r2SCAN+rVV10 predicts that a surface Ru atom (bonded to 9 Ru, and to Mg of the adsorbate; 0.1 Å below the adsorbate-free surface's top heavy atom; one of 2 alike) beside intact adsorbed MgCp2 on pristine ruthenium (0001) substrate (coverage 0.99 per nm²) (remark: partly dissociated, with a bond stretched by over 18%) has a Ru-Ru bond length (min) of 2.53 Å, a maximum bond distance r$_{max}$(Ru–Ru) of 2.82 Å and a Ru–Mg bond length to the adsorbate of 2.59 Å.